Computed values

Task: estimate the DFT-r2SCAN result for C on O's site next to C on O's site in monoclinic HfO2 (space group P21/c) (charge -2, at a 4-fold site of O and a 3-fold site of O, C1 symmetry, atom: the other of the defect's two C, with 1 C and 4 Hf as neighbours).
Answer: largest principal self-force constant with all other atoms frozen 30.8 eV/Å², middle eigenvalue of the on-site force-constant matrix with all other atoms held fixed 24.3 eV/Å² and on-site force constant along the softest direction (all other atoms fixed) 7.53 eV/Å²

Task: estimate the DFT-r2SCAN result for a carbon-for-silicon substitution neighboring a fluorine-for-oxygen substitution (C_Si–F_O) in alpha-quartz silica (space group P3221, no. 154) (charge -1, C1 symmetry, atom: the defect's F, with 1 Si as neighbours).
Answer: largest principal self-force constant with all other atoms frozen 24.6 eV/Å², middle eigenvalue of the on-site force-constant matrix with all other atoms held fixed 8.77 eV/Å² and on-site force constant along the softest direction (all other atoms fixed) 2.61 eV/Å²

Task: estimate the DFT-r2SCAN result for Te on Si's site next to interstitial O in diamond cubic Si (space group Fd-3m) (charge +1, Cs symmetry, atom: the defect's O, with 2 Si as neighbours).
Answer: largest principal self-force constant with all other atoms frozen 61.1 eV/Å², middle eigenvalue of the on-site force-constant matrix with all other atoms held fixed 2.78 eV/Å² and on-site force constant along the softest direction (all other atoms fixed) 1.16 eV/Å²

Q: What does DFT-r2SCAN give for a boron-for-carbon substitution neighboring oxygen in an interstitial position (B_C–O_i) in 4H-silicon carbide (4H polytype, charge +1, Cs symmetry, atom: the defect's B, with 1 O and 2 Si as neighbours)?
A: The largest principal self-force constant with all other atoms frozen is 40.2 eV/Å², the middle eigenvalue of the on-site force-constant matrix with all other atoms held fixed is 33.6 eV/Å² and the on-site force constant along the softest direction (all other atoms fixed) is 8.38 eV/Å².